Calculated properties

r2SCAN run on GaAuYLa [No. 216] finished: DOS at EF with SOC = 0.53 per eV per atom
r2SCAN run on Ir2SnGe [P21/c] finished: DOS at EF with SOC = 0.39 per eV per atom